crystal, case, functional, remark, E(heaped or upright) − E(flat-lying) [eV]
"supported Pt_4 cluster on NH2- and NH-covered β-Si3N4(10-10) (4.5 and 4.5 per nm², respectively)", before reaction with the surface, HSE06+D3(BJ)//r2SCAN+rVV10, the same calculation in r2SCAN+rVV10 missed its lab check; rests on an intact structure that is metastable against reacting with the surface; the flat form isn't level, 0.15
adsorbed iron cluster of 6 atoms on clean RuO2(110), before reaction with the surface, RPBE, the same calculation in r2SCAN+rVV10 missed its lab check; rests on an intact structure that is metastable against reacting with the surface; the slab's magnetism may be an artefact, 0.00